Simulation summary

## the reaction Si3H8* → SiH3SiHSiH3* + H* on Si-terminated IrSi(011) (axes b < a < c) precovered with 2.5 CH2CHCH2 per nm², 1.57 nm² cell
RPBE//rev-vdW-DF2 results
remark: the layer rearranges into a higher form than its reference, and a lower one may exist
TS energy vs. gas-phase reactant: 2.01 eV

## (Zn, Hf) co-doped layered hexagonal GaN with 16.7% Zn and 16.7% Hf on the cation sites, layers held flat, clamped to the wurtzite phase's (0001) plane at +2% biaxial strain, one quasi-random Ga32Zn8Hf8N48 cell
LDA results
remark: not checked against measurements
unit-cell dimension a: 3.294 Å
c-axis lattice parameter: 4.782 Å